DFT results

CuGePSe in R3m, (11-20)-oriented surface, 13.4 Å thick layer | r2SCAN | work function φ 4.85 eV
HfNb2Sb in Cmcm, (001)-oriented surface, 7.1 Å thick layer | HSE06 | work function φ 3.92 eV
PdZn5, (010) film, about 12 Å thick, with Cd for the outermost Zn | PBEsol | work function φ 4.06 eV
Mg3Au2Zn2 in Cmmm, (110)-oriented surface, 11.9 Å thick layer | HSE06 | work function φ 4.28 eV
Zr8C3N2 in C2/m, (110)-oriented surface, 16.7 Å thick layer | HSE06 | work function φ 3.10 eV
Hf2MoSi2 in P4/mbm, (100) surface, 13.2 Å film | r2SCAN | work function φ 4.12 eV
Rh4Pt5Zn in P4/mmm, (110)-oriented surface, 7.7 Å thick layer | r²SCAN+SOC | work function φ 5.31 eV
MoRu3Si2, slab cut parallel to the (110) plane, ~8 Å thick, indexed on the ordered crystal's axes | HSE06 | work function φ 4.78 eV
CaYPd4Al2 in P-6m2, (11-20) surface, 8.6 Å film | HSE12s | work function φ 3.71 eV
AuIn3, (100) film, about 10 Å thick, with Cu for the outermost In | HSE06 (remark: doubtful: the cells may differ in a second way, such as a distortion that only some of them made, so their differences needn't come from the stated change) | work function φ 4.25 eV
Ni6GaAl5 in Cmmm, (010) surface, 18.3 Å film | PBEsol | work function φ 4.81 eV
Hf5Zn in P4/mmm, (110)-oriented surface, 8.9 Å thick layer | PBEsol | work function φ 4.14 eV